An O atom (in O4Ru; bonded to Ru; one of 2 alike) of reacted RuO4 (turned into CH3O4Ru (with CH3 from the slab, on Si)) on amorphous SiO2 with 4.1 Si-CH3 groups/nm² (at a coverage of 0.69/nm²) was studied in r²SCAN ΔSCF on r²SCAN+rVV10 geometries (remark: its lab check passed, but had no case like this; one small patch, and a learned potential made the glass; other products may be lower), where its initial-state part of the O 1s shift (relative to the substrate's own line) equals 1.31 eV.
the reaction C2H2* → 2 CH* on Ir(111) precovered with 16.5 Si per nm² (1.03 nm² cell) was studied in r²SCAN+rVV10//rev-vdW-DF2 (remark: the same calculation in rev-vdW-DF2 missed its lab check on clean surfaces' barriers; the surface itself rearranges; the layer has a lower arrangement that the search missed; the layer is metastable), where its activation barrier from the adsorbed reactant equals 1.95 eV.
Au on Si's site next to interstitial H in diamond cubic Si [Fd-3m] (net spin 1 μB at charge +1 and 2 μB at charge 0) was studied in HSE06 (remark: the spin is unsure), where its transition level above valence band (+1/0) equals 0.23 eV and its transition level below conduction band (+1/0) equals 0.92 eV.
Within rev-vdW-DF2, the reaction cyclo[C(CC)CHCHC(CO)CHCH]* → cyclo[C(CC)CHCHCCHCH]* + CO* on Ru(10-11) is found to have a C-C distance in the transition state (breaking bond) of 1.83 Å, a magnitude of the transition state's imaginary frequency (rigid slab) of 374 cm-1, a net Bader charge on the adsorbate in the transition state of -1.33 e and a zero-point correction to the forward barrier of -0.10 eV.
An O atom (bonded to 2 In and 1 Ga; 3.64 Å from the defect) at interstitial H (charge +1; as a hydroxyl; nearest metals In at 2.6 Å, In at 2.6 Å, Zn at 2.8 Å, Ga at 3.0 Å and Ga at 3.0 Å) in InGaZnO4 in a low-density amorphous state at 5.53 g/cm³ was studied in r2SCAN (remark: such values missed their lab check; a learned potential made the glass), where its quadrupole coupling C_Q of ¹⁷O equals 6.87 MHz and its field-gradient asymmetry η equals 0.15.
The reaction Si-O + H2O → Si-OH + H-O of one molecule with one Si-O bond in B/P co-doped amorphous silica (3 B and 2 P per 14 Si, Si28B6P4O75 supercell) (single typical site: bond length 1.61 Å, Si under attack with 4 O neighbors, departing O with 2 Si neighbors and a bond angle of 144°) was studied in r²SCAN on r²SCAN+rVV10 geometries (remark: the same calculation in r2SCAN+rVV10 missed its lab check on reaction energies; the glass is a bond-switching model), where its reaction energy (from the free gas and the empty glass, negative if favourable) equals 0.67 eV.
the aqueous cleavage of the Hf-O bond of Hf(OH)3-OZr(OH)3 (a cluster model of doped or mixed HfO2) by HF with H3O⁺ (3 further explicit waters, etchant at 1 mol/L, its parts already together, a second alternative to the lowest path found, a path on which the metal first binds the new group) was studied in PBE0-D3(BJ)/SMD//B3LYP-D4 (remark: this method missed its lab check; the metal has fewer neighbors than in many solids, so may react far more easily than its film; the metal may hold too few waters; ωB97M-V's barriers on metals are below measured ones; forms with a further bridge, which can be much lower, were left out), where its Gibbs energy barrier at 25 °C (largest rise from the reactants or any minimum reached first) equals 68.9 kJ/mol.
free-standing TiO2 in the rutile structure (P42/mnm, (101) slab, thickness = 6 cation layers) (pristine surfaces, ε_biaxial = +2%) was studied in r²SCAN+rVV10 (remark: not checked against measurements), where its spacing between cation layers 1 and 2 (counted from the surface, mean of both faces) equals 2.313 Å, its spacing between cation layers 2 and 3 (counted from the surface, mean of both faces) equals 2.518 Å and its spacing between cation layers 3 and 4 (counted from the surface, mean of both faces) equals 2.419 Å.
Within PBEsol on rescaled r²SCAN geometries, a substrate-free layer, 1.16 nm thick, parallel to the (100) plane of Nb [Im-3m] (7 monolayers) (remark: not checked against measurements) is found to have an excess energy over the bulk crystal (0 K) of 0.507 eV/atom and an excess energy per nominal surface area (0 K) of 2.64 J/m².
a freestanding (101)-oriented tetragonal HfO2 (P42/nmc) thin film with a thickness of 5 cation layers (4 O replaced with 4 NH per face per 45 Å² surface unit cell, indices based on a 3.6 × 3.6 × 5.2 Å unit cell) was studied in one-shot HSE06 on r²SCAN+rVV10 orbitals and geometries (remark: not checked against measurements; it may have no barrier to the lower form; only metastable), where its surface energy (mean of both faces, relative to the crystal and free NH3 and H2O at 0 K) equals 2.71 J/m2, its energy relative to the bulk monoclinic (P21/c) phase and free NH3 and H2O at 0 K equals 913.1 meV per cation and its energy change from the bare film (per O replaced by NH, taking up NH3 and giving off H2O, negative if favorable) equals 1.055 eV.
An In atom (neighbours O at 2.15, 2.18, 2.19, 2.26 and 2.43 Å; H at 1.77 Å; nearest metal Zn at 3.10 Å; 1.77 Å from the defect) at interstitial H (charge -1; as H on metal; nearest metals In at 1.8 Å, Ga at 2.4 Å, Zn at 2.6 Å, Zn at 2.7 Å and Ga at 3.3 Å) in non-crystalline In–Ga–Zn oxide with [In]:[Ga]:[Zn] = 1:1:4 was studied in r2SCAN (remark: not checked against measurements; a learned potential made the glass; usually not the lowest form at this charge; without the cell's charged background, about 0.2 eV higher per unit of positive charge; with the core hole its sign may differ), where its initial-state In 1s binding-energy shift (relative to its element's mean in the defect-free film) equals -0.09 eV and its initial-state In 1s binding-energy shift (relative to the same atom without the defect) equals -0.40 eV.
SiH2I2_ads → SiHI2_ads + H_ads on silicon-terminated NiSi2(111) was studied in harmonic transition-state theory on RPBE//rev-vdW-DF2, where its log10 of the backward rate constant in s⁻¹ (300 °C, per site at unit coverages) equals 0.6 and its log10 of the reaction probability per collision from the gas (300 °C) equals -12.2.
antipolar Hf0.5Zr0.5O2 (orthorhombic, Pbca, No. 61) with cation-site occupancies of 6.25% Gd and 3.12% Si and a compensating O-site vacancy fraction of 1.56% (no applied stress, one SQS realization with cell contents Zr15Hf14Gd2SiO63) was studied in r²SCAN+rVV10, where its volume per cation site equals 33.65 Å³.
A (201)-oriented surface of PtSi [Pnma] (outer planes as cut: Pt/Si/Pt/Si at depths of 0.0/0.1/0.3/0.6 Å, axes: 5.7 × 3.6 × 6.0 Å) was studied in optB88-vdW//rev-vdW-DF2 (remark: not checked against measurements), where its work function equals 5.28 eV. As measured, PtSi (Pnma) has a work function of 5.4 eV (300 K).
Ba-substituted polar orthorhombic ZrO2 with Ba on 6.25% of cation sites and 3.12% of the O sites vacant to compensate it (ε_biax = 0%, (111) film, one Zr30Ba2O62 SQS, monodomain, axes: 1 long, 3 along P (P = 0 in fluorite)) was studied in r²SCAN+rVV10 (remark: not checked against measurements), where its elastic constant C44 equals 82 GPa, its elastic constant C55 equals 76 GPa and its elastic constant C66 equals 99 GPa.
Within a collision-limit estimate on r²SCAN-D4//PBE0-D3(BJ), the gas-phase reaction Ru(allyl)2(CO)2 → Ru(allyl)(CO)2 + allyl (remark: not checked against measurements) is found to have a log10 of an upper bound on the high-pressure rate constant in s⁻¹ (200 °C) of -3.8, a log10 of an upper bound on the high-pressure rate constant in s⁻¹ (300 °C) of 0.5 and a log10 of an upper bound on the high-pressure rate constant in s⁻¹ (400 °C) of 3.4.